Simulation summary

compound  space group  system  method  C site moment, m(C) [μB]
cobalt (Co)  Fm-3m  pair of C atoms occupying interstitial sites, supercell: 108 sites, separation: 2.68 Å, shared host neighbors: 2, Co neighbors of each C: 6  r2SCAN  0.14